| Compound | System | Method | Remark | E_seg relative to a substitutional site in bulk Al3Sc (negative if bound) [eV] |
|---|---|---|---|---|
| ruthenium atom in place of aluminum at the Σ5 [001](310) symmetric tilt grain boundary in L12 Al3Sc | Al-site substitution at the loosest site, GB area per solute 1.06 nm² | r²SCAN | not checked against measurements | -0.01 |